DFT results

Calculations on the Ru(i)-V(Al) complex in Al3Ni2 in P-3m1, no. 164 (vacancy on the 1a Al site, in a hole beside the vacant site) with RPBE (remark: not checked against measurements) yield a formation energy relative to that of Ru on Al's site, at the 1a Al site of -0.98 eV, a formation energy above that of the most favorable Ru site, at the Ni-rich extreme where the formation energy of a native defect falls to zero of 2.06 eV, a formation energy above that of the most favorable Ru site, at the Al-rich extreme where the formation energy of a native defect falls to zero of 2.90 eV and an E_f − E_f,min for Ru sites at mid-range chemical potentials of 2.35 eV.